DFT results

| formula | space group | case | theory | strain energy per atom [meV per atom] | ⟨σ∥⟩ (tension positive) [GPa] |
|---|---|---|---|---|---|
| InAgBr₂ | No. 164 | (0001) in-plane biaxial strain of +4.5%, no out-of-plane cell relaxation | MACE-MPA-0 (machine-learned potential) | 18.13 | 1.946 |
| ordered In₀.₅Al₁.₅O₃ | No. 146 | (0001) in-plane biaxial strain of +2%, no out-of-plane cell relaxation | PBEsol+D3(BJ) | 12.69 | 10.39 |